Task: estimate the DFT (PBEsol) result for a neutral Sr-on-Na antisite in NaSr2RuO6 [P21/c] (40-atom cell).
Answer: net spin moment of the cell 4.923 μB and largest spin moment on one atom 0.663 μB

Q: What does optB88-vdW give for hexagonal Ni₅Si₃ [P6₃/mcm, no. 193]?
A: The density of states within about 0.4 eV of the Fermi level is 0.368 states/eV per atom.

Q: What does PET-OMAD-S (machine-learned potential) give for the orthorhombic Ag₂GeS₃(100) surface [Imm2, no. 44] (3.8 Å thick film)?
A: The surface energy is 0.24 J/m2.

Q: What does DFT (PBEsol) give for the orthorhombic Mo₆Ag(010) surface [Fmmm, no. 69] (4.4 Å thick film)?
A: The density of states within about 0.2 eV of the Fermi level is 0.980 states/eV per atom.